DFT results

PET-OMat-S (machine-learned potential) predicts that FePd2PtNi4 [Pmmm, orthorhombic] (at the lattice parameters of FeCo2PtNi4) has a B0 of 293 GPa.

r2SCAN meta-GGA gives ordered K0.5Rb2.5CuBr2 [C2/m, monoclinic] (at the lattice parameters of KRb5Au2Br4) a B0 of 12 GPa.

BEEF-vdW gives InAl3PAs3 [Pmm2] a B0 of 65 GPa.

PET-OMat-S (machine-learned potential) predicts that Co2MnPd [P4/nmm, tetragonal] has a B0 of 152 GPa.

r²SCAN+D3(BJ) predicts that IrSnTe4 [P2/m] has a B0 of 52 GPa.

SevenNet-0 (machine-learned potential) gives Zr4HfSiN2 [P-6m2, hexagonal] a B0 of 128 GPa.

PET-MAD-S 1.6+D3(BJ) (machine-learned potential) predicts that SrSnV2O8 [P-3m1, trigonal] has a B0 of 76 GPa.

SevenNet-0+D3(BJ) (machine-learned potential) predicts that Cs2BaZn2S4 [C2/m, monoclinic] has a B0 of 24 GPa.